Computed values

hydroxylated α-cristobalite SiO2(101) with 4.9 single silanols per nm², reaction O-GaEt2* + NH3 → O-GaEt(NH2)* + C2H6 (co-reactant's ligand exchange; following O-H* + GaEt3 → O-GaEt2* + C2H6; the grafted Ga is bonded to one O and one OH of the surface), 1.63 nm² simulation cell; r²SCAN+rVV10; Ga-N internuclear distance across the new bond in the optimized product structure 1.82 Å; H-O internuclear distance across the new bond in the optimized product structure 0.99 Å
bare (10-10) face of GaN with +3.0% strain parallel to the surface, reaction Ga(CH3)3(g) → Ga(CH3)2* + CH3* (dissociative adsorption; Ga(CH3)2 goes to the N atom and CH3 to the Ga atom) at two bonded surface atoms (bare Ga and bare N), 1.40 nm² simulation cell; r²SCAN+rVV10; Ga-N internuclear distance across the new bond in the optimized product structure 1.92 Å; C-Ga internuclear distance across the new bond in the optimized product structure 1.97 Å
bare AlN(000-1)-2×2 surface with Al adatoms, reaction Ga(C2H5)3(g) → Ga(C2H5)2* + C2H5* (dissociative adsorption; Ga(C2H5)2 goes to the N rest atom and C2H5 to the Al adatom) at an adatom and the nearest rest atom (bare Al and bare N), 1.00 nm² simulation cell; r²SCAN+rVV10; Ga-N internuclear distance across the new bond in the optimized product structure 1.88 Å; C-Al internuclear distance across the new bond in the optimized product structure 1.96 Å